Simulation summary

layered perovskite NiRb2F4 by the RPA on the spins' coupling (on r2SCAN+U's orbitals) → FM stabilisation energy in the random-phase approximation (RPA) -36 meV per magnetic atom, exchange coupling J through a single anion (RPA) -8.9 meV